Compound & Space group & Case & Theory & Result & expt. \\
\hline
In$_{2}$AuNi & P-3m1 & - & DFT (r2SCAN) & crystallographic density D$_{x}$ 10.25 g/cm³; energy relative to competing phases 31 meV atom⁻¹; E$_{coh}$ 3.42 eV atom⁻¹; N(E$_{F}$) 0.40 per eV per atom & - \\
Co$_{3}$HfSi$_{2}$ & Pmmn & - & DFT (r2SCAN) & crystallographic density D$_{x}$ 9.06 g/cm³; energy relative to competing phases 35 meV atom⁻¹; E$_{coh}$ 5.55 eV atom⁻¹; N(E$_{F}$) 0.47 per eV per atom & - \\
Ga$_{2}$Mg$_{2}$Te$_{2}$S$_{3}$ & P-3m1 & - & r²SCAN+rVV10 & crystallographic density D$_{x}$ 4.16 g/cm³; energy relative to competing phases 22 meV atom⁻¹; E$_{coh}$ 3.69 eV atom⁻¹ & - \\
Hf$_{4}$N$_{5}$ & I4/m & - & DFT (r2SCAN) & crystallographic density D$_{x}$ 11.55 g/cm³; energy relative to competing phases 33 meV atom⁻¹; E$_{coh}$ 7.39 eV atom⁻¹; N(E$_{F}$) 0.16 per eV per atom & - \\
Zn$_{2}$SiO$_{4}$ phase III & - & - & DFT (r2SCAN) & crystallographic density D$_{x}$ 4.27 g/cm³; energy relative to competing phases 14 meV atom⁻¹; E$_{coh}$ 4.96 eV atom⁻¹ & Zn2SiO4 (willemite, R-3): density 3.9 g/cm³ \\
Pb$_{2}$CaTeO$_{6}$ & R-3 & - & r²SCAN+rVV10 & crystallographic density D$_{x}$ 7.95 g/cm³; energy relative to competing phases 6 meV atom⁻¹; E$_{coh}$ 4.59 eV atom⁻¹ & Pb2CaTeO6 (monoclinic): density 7.888 g/cm³ (X-ray density) \\
Nb$_{32}$Mg$_{15}$PbO$_{96}$ & C2 & - & DFT (r2SCAN) & crystallographic density D$_{x}$ 5.09 g/cm³; energy relative to competing phases 10 meV atom⁻¹; E$_{coh}$ 6.48 eV atom⁻¹ & - \\
elpasolite YNaCs$_{2}$Cl$_{6}$ & - & - & r²SCAN+rVV10 & crystallographic density D$_{x}$ 3.27 g/cm³; energy relative to competing phases -30 meV atom⁻¹; E$_{coh}$ 4.02 eV atom⁻¹ & - \\
Al$_{2}$S$_{3}$ & Cc & no spin & r²SCAN+rVV10 & crystallographic density D$_{x}$ 2.33 g/cm³; E$_{coh}$ 4.58 eV atom⁻¹ & Al2S3 (P61): cohesive energy 4.59 eV per atom (heats of formation); Al2S3 (wurtzite): density 2.55 g/cm³ \\
dolomite-type MgCdC$_{2}$O$_{6}$ & R-3 & - & r²SCAN+rVV10 & crystallographic density D$_{x}$ 4.19 g/cm³; energy relative to competing phases -7 meV atom⁻¹; E$_{coh}$ 5.48 eV atom⁻¹ & - \\
Co$_{2}$TiB$_{4}$ & Immm & - & DFT (r2SCAN) & crystallographic density D$_{x}$ 6.18 g/cm³; energy relative to competing phases 60 meV atom⁻¹; E$_{coh}$ 6.14 eV atom⁻¹; N(E$_{F}$) 0.35 per eV per atom & - \\
Co$_{6}$Fe$_{5}$Si & Immm & - & DFT (r2SCAN) & crystallographic density D$_{x}$ 8.09 g/cm³; energy relative to competing phases 13 meV atom⁻¹; E$_{coh}$ 4.97 eV atom⁻¹; N(E$_{F}$) 0.29 per eV per atom & - \\